[hybrid DFT (HSE06)] HfO2 (hafnium oxide) (space group Pca21), Vac_O-Al_Hf associate, charge +2, spin 1/2, on the O site with 4 Hf at a mean 2.18 Å, about C1 symmetry, nucleus: O with 1 Al at 1.96 Å and 2 Hf at 2.05 to 2.17 Å, 2.38 Å from the atom with the most spin (remark: the electron may be partly the host's own): oxygen-17 hyperfine interaction tensor eigenvalue closest to zero = -6.36 MHz, principal component of A(¹⁷O) with the second-largest magnitude = -6.99 MHz, largest-magnitude principal value of the ¹⁷O hyperfine tensor = -99.2 MHz, core spin-polarisation contribution to A_iso(¹⁷O) = 26.1 MHz
[hybrid DFT (HSE06)] α-Al2O3 (space group R-3c), Au on Al's site, charge -1, spin 1/2, about C1 symmetry, nucleus: O with 3 Al at 1.78 to 1.90 Å and 1 Au at 2.42 Å, 2.42 Å from the atom with the most spin: oxygen-17 hyperfine interaction tensor eigenvalue closest to zero = 6.35 MHz, principal component of A(¹⁷O) with the second-largest magnitude = 6.38 MHz, largest-magnitude principal value of the ¹⁷O hyperfine tensor = 8.11 MHz, core spin-polarisation contribution to A_iso(¹⁷O) = -0.86 MHz